Computed values

- Ba2 Pd1 Se1 (R3̄m), neutral Pd-on-Se antisite, relative to the pure elements, supercell of 28 atoms: mBEEF (remark: doubtful: it includes the strain energy of another functional's geometry) E_form 3.48 eV
- Al1 Au6 La2(112̄0) (P3̄m1), 6.3 Å thick layer: WC calculated electronic band gap 0.00 eV
- Ga5 Pt1 Rh4(110) (P4/mmm), 4.1 Å thick layer: DFT (LDA) (remark: doubtful: it includes the strain energy of another functional's geometry) γ_surf 1.91 J m-2
- Ag1 Cu2 Pt9 (P4/mmm), neutral Pt-site vacancy (site 4 of 4), 48-site supercell: DFT-PBEsol DOS near E_F (about ±0.4 eV) 0.874 states/eV per atom
- InGaN2 (Cc), neutral In-on-Ga antisite (site 1 of 2), 32-atom cell, from the pure elements: WC (remark: doubtful: it includes the strain energy of another functional's geometry) E_form 1.31 eV
- ZrGeO4 (I41/a), Sc substituting for Ge, 1 in 8: r²SCAN+D3(BJ) total magnetization of the cell 1 Bohr magnetons, largest single-site spin moment (m_max) 0.103 Bohr magnetons
- Ti₃AlC₂ (titanium aluminium carbide 312) (P6₃/mmc), Ti-site Sb (3-fold site), site fraction 1/24: r²SCAN+rVV10 DOS near E_F (about ±0.4 eV) 0.314 states/eV per atom
- La5 N1 O2 S3 Se1 (Cm): DFT-r2SCAN (remark: doubtful) conduction-band effective mass 1.23 m_0